DFT results

Formula; Case; Theory; Remark; Free-surface segregation energy, ΔE_seg^FS, relative to substitutional solute in bulk Cu, for the lowest-energy site on either fracture surface (negative = segregation favored) [eV]
Mn-doped Σ9 (221)[1-10] symmetric tilt grain boundary of fcc Cu; solute coverage of one atom per 0.77 nm²; r2SCAN meta-GGA; not checked against measurements; -0.16